Computed values

ZrN in P63/mmc, dilute Cu solute by DFT (PBEsol) -> solution energy of Cu relative to its pure element 2.02 eV, E_sol(Cu) at the solubility limit 2.02 eV, Cu solute misfit volume ΔV -1.9 Å^3, solution enthalpy difference (at saturation minus from the element) 0.00 eV